DFT results

WMoN2 in P3m1 | PBEsol | volume: 9.9 Å3/atom
Ta2Al3C4 in P63/mmc, uniaxial [1-100] strain of -1% | PBEsol | volume: 11.0 Å3/atom
Ru2Ni in P4/nmm | PBEsol | volume: 12.4 Å3/atom
PtCu3 in Pm-3m, 2.5 GPa | PBEsol | volume: 12.2 Å3/atom